Calculated properties

[DFT (PBEsol)] wurtzite AlSb [P63mc]: lattice constant a = 4.349 Å, lattice constant c = 7.161 Å, density = 4.212 g/cm³, mean distance to the nearest neighbour = 2.668 Å, shortest distance from Sb to its first shell of neighbours = 2.668 Å, longest distance from Sb to its first shell of neighbours = 2.678 Å; vs lab value: AlSb (F-43m): density 4.26 g/cm³ (300 K)
[DFT (PBEsol)] cubic germanium selenide: lattice constant a = 5.556 Å, density = 5.870 g/cm³, mean distance to the nearest neighbour = 2.778 Å; vs lab value: a = 5.73 Å (high-temperature cubic B1); GeSe (orthorhombic, Pnma): density 5.6 g/cm³ (298 K)
[PBE+U] RbFeSn3O8 [Cm]: lattice constant a = 14.94 Å, lattice constant b = 3.217 Å, lattice constant c = 10.58 Å, β of the conventional cell = 134.5 °
[PBE+D3(BJ)] rhombohedral PbSnAs2 [R3m], +0.8% biaxial strain in the (0001) plane: lattice constant a = 4.208 Å, lattice constant c = 26.62 Å, density = 5.807 g/cm³, mean distance to the nearest neighbour = 2.673 Å, shortest distance from Sn to its first shell of neighbours = 2.599 Å, longest distance from Sn to its first shell of neighbours = 2.698 Å
[DFT (PBEsol)] monoclinic Hf2ZrTiO8 [Pm], -0.8% biaxial strain in the (001) plane: lattice constant a = 5.281 Å, lattice constant b = 3.366 Å, lattice constant c = 7.615 Å, density = 7.899 g/cm³, mean distance to the nearest neighbour = 2.020 Å, shortest distance from O to its first shell of neighbours = 1.951 Å
[DFT (PBEsol)] cubic Ni3O4 [Fd-3m]: lattice constant a = 8.009 Å, density = 6.208 g/cm³, mean distance to the nearest neighbour = 1.890 Å, shortest distance from O to its first shell of neighbours = 1.877 Å, longest distance from O to its first shell of neighbours = 1.923 Å
[PBE+D3(BJ)] monoclinic WMo3Se3S3Te2 [Pm], +3% biaxial strain in the (001) plane: lattice constant a = 5.820 Å, lattice constant b = 3.381 Å, lattice constant c = 12.76 Å, density = 7.012 g/cm³, mean distance to the nearest neighbour = 2.504 Å, shortest distance from Mo to its first shell of neighbours = 2.423 Å
[DFT (PBEsol)] tetragonal Pt3Cu2Hg3 [P4mm], -0.5% biaxial strain in the (001) plane: lattice constant a = 4.038 Å, lattice constant c = 7.938 Å, density = 16.86 g/cm³, mean distance to the nearest neighbour = 2.723 Å, shortest distance from Hg to its first shell of neighbours = 2.807 Å, longest distance from Hg to its first shell of neighbours = 3.140 Å